| compound | symmetry | method | cell volume per atom [Å^3/atom] |
|---|---|---|---|
| orthorhombic Ag2Ni | Immm, No. 71 | DFT (r2SCAN) | 14.9 |
| BaPbZr2O6 | Cm | DFT (PBE) | 15.1 |